DFT results

* surface reaction Si<sub>3</sub>H<sub>8</sub>_ads → SiH<sub>3</sub>SiH<sub>2</sub>SiH<sub>2</sub>_ads + H_ads on C54-type TiSi<sub>2</sub>(131) terminated by both Si and Ti atoms (axis convention a < b < c): harmonic transition-state theory on r²SCAN+rVV10//rev-vdW-DF2 (remark: the same calculation in rev-vdW-DF2 missed its lab check on barriers; it probably has a faster way to split) log10 of the rate constant of the forward reaction in s⁻¹ at 200 °C 11.2, log10 of the rate constant of the forward reaction in s⁻¹ at 300 °C 11.7, log10 of the rate constant of the forward reaction in s⁻¹ at 400 °C 12.0, log10 of the probability of reaction per surface impingement from the gas at 300 °C 0.0